We ran r2SCAN, without spin-orbit coupling, averaged at 300 K, over all directions on BaSr2As2S6 (space group Cc) and found that its mean hole mass is 2.64 mₑ.

We ran r2SCAN, without spin-orbit coupling, averaged at 300 K, over all directions on Mg3N2 (space group Ia-3) and found that its mean hole mass is 4.39 mₑ.

When AlLaSrGeO$_{6}$ (space group F$\bar{4}$3m) is calculated with r2SCAN, averaged at 300 K, over all directions, the mean hole mass is 1.71 mₑ.

We ran r2SCAN, averaged at 300 K, over all directions on magnesium metagermanate ilmenite and found that its mean hole mass is 3.39 mₑ.

We ran r2SCAN+rVV10, averaged at 300 K on ScSbO4 (space group Pnc2) and found that its mean hole mass is 4.05 mₑ.

We ran r2SCAN, averaged at 300 K, over all directions on bismuth metasilicate (space group Cmc2$_{1}$) and found that its mean hole mass is 1.58 mₑ.

We ran r2SCAN+rVV10, averaged at 300 K on Ge$_{5}$O$_{25}$As$_{6}$ (space group P$\bar{3}$1c) and found that its mean hole mass is 7.68 mₑ.

When Na$_{2}$GeSe$_{3}$ (space group P2$_{1}$/c) is calculated with r2SCAN+rVV10, without spin-orbit coupling, averaged at 300 K, over all directions, the mean hole mass is 0.80 mₑ.